At the LAK level, SnSi3O8 (space group C2) (remark: doubtful) shows a hole mass (harmonic mean over directions) of 4.445 m_e. According to LDA, ordered Mg₀.₂₅Cd₀.₁₂₅Zn₀.₆₂₅O (space group Cm, No. 8) has a hole mass (harmonic mean over directions) of 0.784 m_e. According to r2SCAN, ordered Sn₀.₅Si₀.₅O₂ (space group P2₁, No. 4) (+1.5% axial strain in the [001] direction) (remark: doubtful) has a hole mass (harmonic mean over directions) of 5.115 m_e. According to GLLB-SC, ordered In₀.₅Ga₀.₅N (space group P3m1, No. 156) (+1% axial strain in the [0001] direction) has a hole mass (harmonic mean over directions) of 0.191 m_e. At the PBE level, Na₄O₄Rh (space group I4/m, No. 87) (remark: doubtful) shows a hole mass (harmonic mean over directions) of 4.390 m_e. According to LDA, GaGeO₇ScSi (space group P1, No. 1) has a hole mass (harmonic mean over directions) of 2.880 m_e. At the LDA level, BiCoZr (space group F4̄3m, No. 216) shows a hole mass (harmonic mean over directions) of 1.209 m_e. According to PBE, GaAl4Sb5 (space group Cm) (-2.4% biaxial strain in the (100) plane) has a hole mass (harmonic mean over directions) of 0.147 m_e, an energy relative to the unstrained cell of 11.25 meV/atom and a mean in-plane stress, positive in tension of -2.539 GPa.